{"compound": "Cu3 P1 S1 Se3", "space_group": "#8", "system": "V_Se center, 4b site (0.14, 0.26, 0.26), under growth conditions most favorable to the defect", "method": "r2SCAN with HSE06 band edges", "remark": "further charges may be stable", "energy of defect formation with the Fermi level at the gap centre [eV]": 1.15}
{"compound": "Zn5Se4S", "space_group": "R3m", "system": "F on S's site, in the growth that favours it most", "method": "r2SCAN with HSE06 band edges", "energy of defect formation with the Fermi level at the gap centre [eV]": 0.88}
{"compound": "La1 Sb1 Sr1 Te1", "space_group": "#160", "system": "F_Te center, at the chemical potential limit most favorable to the defect", "method": "r2SCAN+rVV10 with HSE06 band edges", "energy of defect formation with the Fermi level at the gap centre [eV]": 0.84}
{"compound": "delafossite CuGaO2", "system": "O_i center, at the chemical potential limit most favorable to the defect", "method": "r2SCAN with HSE06 band edges", "energy of defect formation with the Fermi level at the gap centre [eV]": 1.63}
{"compound": "rhombohedral YOF", "space_group": "#166", "system": "V_F center, at the chemical potential limit most favorable to the defect", "method": "r2SCAN with HSE06 band edges", "remark": "further charges may be stable", "energy of defect formation with the Fermi level at the gap centre [eV]": -1.37}
{"compound": "Bi1 Br1 O2 Sr1", "space_group": "#63", "system": "F_O center, at the chemical potential limit most favorable to the defect", "method": "r2SCAN with HSE06 band edges", "remark": "further charges may be stable", "energy of defect formation with the Fermi level at the gap centre [eV]": 0.50}
{"compound": "Al1 In3 Sb4", "space_group": "#121", "system": "In_Al center, at the chemical potential limit most favorable to the defect", "method": "r2SCAN+rVV10 with HSE06 band edges", "energy of defect formation with the Fermi level at the gap centre [eV]": 0.01}
{"compound": "Pd3 Rb2 Se4", "space_group": "#70", "system": "Ba_Rb center, at the chemical potential limit most favorable to the defect", "method": "r2SCAN+rVV10 with HSE06 band edges", "remark": "further charges may be stable", "energy of defect formation with the Fermi level at the gap centre [eV]": 0.64}
{"compound": "Co1 O6 Sr2 Ta1", "space_group": "#225", "system": "Ta_Sr center, at the chemical potential limit most favorable to the defect", "method": "r2SCAN with HSE06 band edges", "remark": "further charges may be stable", "energy of defect formation with the Fermi level at the gap centre [eV]": 4.51}
{"compound": "Cu2ZnSiTe3S", "space_group": "Cm", "system": "P on Si's site, in the growth that favours it most", "method": "r2SCAN with HSE06 band edges", "energy of defect formation with the Fermi level at the gap centre [eV]": 1.83}
{"compound": "BaCaO2", "space_group": "Pnma", "system": "Ba vacancy, in the growth that favours it most", "method": "r2SCAN with HSE06 band edges", "remark": "further charges may be stable", "energy of defect formation with the Fermi level at the gap centre [eV]": 0.42}
{"compound": "Cs1 H1 O1", "space_group": "#62", "system": "Ba_Cs center, at the chemical potential limit most favorable to the defect", "method": "r2SCAN with HSE06 band edges", "energy of defect formation with the Fermi level at the gap centre [eV]": -0.11}
{"compound": "La2 O7 Zr2", "space_group": "#227", "system": "Zr_i center, at the chemical potential limit most favorable to the defect", "method": "r2SCAN with HSE06 band edges", "remark": "further charges may be stable", "energy of defect formation with the Fermi level at the gap centre [eV]": -1.55}
{"compound": "Ca1 F4 Sr1", "space_group": "#166", "system": "Ca_i center, at the chemical potential limit most favorable to the defect", "method": "r2SCAN with HSE06 band edges", "remark": "further charges may be stable", "energy of defect formation with the Fermi level at the gap centre [eV]": -2.36}
{"compound": "hafnon (HfSiO4)", "system": "Ta_Si center, at the chemical potential limit most favorable to the defect", "method": "r2SCAN with HSE06 band edges", "remark": "further charges may be stable", "energy of defect formation with the Fermi level at the gap centre [eV]": 1.60}
{"compound": "La2 Mg1 Te5 Zn1", "space_group": "#36", "system": "Li_Mg center, at the chemical potential limit most favorable to the defect", "method": "r2SCAN+rVV10 with HSE06 band edges", "energy of defect formation with the Fermi level at the gap centre [eV]": 0.08}
{"compound": "rutile TiO2", "system": "V_O center, at the chemical potential limit most favorable to the defect", "method": "r2SCAN with HSE06 band edges", "remark": "further charges may be stable", "energy of defect formation with the Fermi level at the gap centre [eV]": -1.05}
{"compound": "Cd1 Hg1 Mg2 Se4", "space_group": "#121", "system": "Mg_Cd center, at the chemical potential limit most favorable to the defect", "method": "r2SCAN+rVV10 with HSE06 band edges", "energy of defect formation with the Fermi level at the gap centre [eV]": 0.02}
{"compound": "F5 Ga1 Mg1", "space_group": "#20", "system": "Al_Mg center, at the chemical potential limit most favorable to the defect", "method": "r2SCAN with HSE06 band edges", "remark": "further charges may be stable", "energy of defect formation with the Fermi level at the gap centre [eV]": -0.72}
{"compound": "Cu1 S7 Sn1 Tb3", "space_group": "#173", "system": "V_Sn center, at the chemical potential limit most favorable to the defect", "method": "r2SCAN with HSE06 band edges", "energy of defect formation with the Fermi level at the gap centre [eV]": 2.98}
{"compound": "Ba3 O1 Sb2", "space_group": "#55", "system": "V_Ba center, 4g (0.03, 0.17, 0), in the defect's most favourable growth limit", "method": "r2SCAN+rVV10 with HSE06 band edges", "remark": "further charges may be stable", "energy of defect formation with the Fermi level at the gap centre [eV]": 1.34}
{"compound": "C1 Ho2 N6 Si4", "space_group": "#14", "system": "O_N center, Wyckoff 4e, fractional coordinates (0.26, 0.53, 0.78), defect formation energy minimized over allowed chemical potentials", "method": "r2SCAN with HSE06 band edges", "energy of defect formation with the Fermi level at the gap centre [eV]": 0.12}
{"compound": "O1 S1 Zn2", "space_group": "#122", "system": "S_Zn center, at the chemical potential limit most favorable to the defect", "method": "r2SCAN with HSE06 band edges", "remark": "further charges may be stable", "energy of defect formation with the Fermi level at the gap centre [eV]": 3.23}
{"compound": "Bi1 O3 Y1", "space_group": "#161", "system": "Y_i center, at the chemical potential limit most favorable to the defect", "method": "r2SCAN with HSE06 band edges", "energy of defect formation with the Fermi level at the gap centre [eV]": 4.17}
{"compound": "MgZrIrIn", "space_group": "F-43m", "system": "Sn on In's site, in the growth that favours it most", "method": "r2SCAN with HSE06 band edges", "energy of defect formation with the Fermi level at the gap centre [eV]": 0.34}
{"compound": "Mg1 Mo1 O6 Te1", "space_group": "#18", "system": "Mg_Te center, at the chemical potential limit most favorable to the defect", "method": "r2SCAN+rVV10 with HSE06 band edges", "remark": "further charges may be stable", "energy of defect formation with the Fermi level at the gap centre [eV]": 3.19}
{"compound": "double perovskite Sr2SmSbO6", "system": "V_O center, Wyckoff 4e, fractional coordinates (0.18, 0.03, 0.27), defect formation energy minimized over allowed chemical potentials", "method": "r2SCAN with HSE06 band edges", "remark": "further charges may be stable", "energy of defect formation with the Fermi level at the gap centre [eV]": 1.73}
{"compound": "Al1 As4 In3", "space_group": "#215", "system": "V_As center, at the chemical potential limit most favorable to the defect", "method": "r2SCAN+rVV10 with HSE06 band edges", "remark": "further charges may be stable", "energy of defect formation with the Fermi level at the gap centre [eV]": 2.08}
{"compound": "normal spinel MgAl2O4", "system": "H_i center, at the chemical potential limit most favorable to the defect", "method": "r2SCAN with HSE06 band edges", "energy of defect formation with the Fermi level at the gap centre [eV]": 2.24}
{"compound": "hexagonal La2O3", "system": "Pr_La center, at the chemical potential limit most favorable to the defect", "method": "r2SCAN with HSE06 band edges", "remark": "further charges may be stable", "energy of defect formation with the Fermi level at the gap centre [eV]": -0.01}
{"compound": "Ba1 Be2 O7 Si2", "space_group": "#31", "system": "Li_Be center, at the chemical potential limit most favorable to the defect", "method": "r2SCAN with HSE06 band edges", "energy of defect formation with the Fermi level at the gap centre [eV]": -0.24}
{"compound": "ilmenite-type ZnSnO3", "space_group": "R-3", "system": "Sn on Zn's site, in the growth that favours it most", "method": "r2SCAN with HSE06 band edges", "remark": "further charges may be stable", "energy of defect formation with the Fermi level at the gap centre [eV]": -2.38}